DFT results

| compound | space group | system | method | result |
|---|---|---|---|---|
| Pb2TeSe | Pmmm, No. 47 | - | HSE | volume 32.0 Å³ per atom |
| Hf2C | R-3m, No. 166 | (11-20) face, slab thickness = 6.5 Å | WC | work function 2.85 eV |
| Zn4Cd6SeSTe8 | P1, No. 1 | - | GGA-PBEsol | electron effective mass 0.07 electron masses |
| Pd3In | P63/mmc, No. 194 | - | MS-PBEl | density of states within about 0.2 eV of the Fermi level 0.841 states/eV per atom |